## enargite-type Cu$_{3}$PSe$_{4}$, antimony-for-selenium substitution (Sb$_\text{Se}$), Wyckoff position 4b at (0.24, 0.66, 0.62), most favourable chemical potential limit for the defect
r2SCAN with HSE06 band edges results
defect formation energy at the valence band maximum (q = 0): 1.99 eV
defect formation energy at the valence band maximum (q = -1): 2.17 eV

## La$_{2}$Ag$_{2}$O$_{2}$TeSe (P4mm), lanthanum vacancy (V$_\text{La}$), 1a site at x = 0, y = 0, z = 0.36, growth conditions giving the lowest defect formation energy
r2SCAN with HSE06 band edges results
defect formation energy at the valence band maximum (q = +1): 4.20 eV
defect formation energy at the valence band maximum (q = 0): 3.56 eV
defect formation energy at the valence band maximum (q = -1): 3.58 eV
defect formation energy at the valence band maximum (q = -2): 3.68 eV
defect formation energy at the valence band maximum (q = -3): 3.90 eV

## MgP$_{4}$ (magnesium phosphide) (P2$_{1}$/c), silicon-for-phosphorus substitution (Si$_\text{P}$), 4e site at (0.4, 0.61, 0.1), most favorable growth conditions for the defect
r2SCAN with HSE06 band edges results
defect formation energy at the valence band maximum (q = 0): 1.52 eV
defect formation energy at the valence band maximum (q = -1): 1.62 eV

## Ag4P2S7 (C2/c), F on S's site, site 8f at 0.0 0.37 0.6, in the growth that favours it most
r2SCAN with HSE06 band edges results
defect formation energy at the valence band maximum (q = +1): -0.14 eV
defect formation energy at the valence band maximum (q = 0): 1.81 eV
defect formation energy at the valence band maximum (q = -1): 3.16 eV